formula & space group & case & method & remark & highest zone-center phonon frequency [cm-1] \\
\hline
LiAgF$_{2}$ & R-3m & under uniaxial strain of -3% in the [1-100] direction & DFT (PBE) & without LO-TO splitting & 460 \\
Ru$_{2}$CoNiSi$_{8}$ & P2/m & - & PET-OMat-S (machine-learned potential) & without LO-TO splitting & 354 \\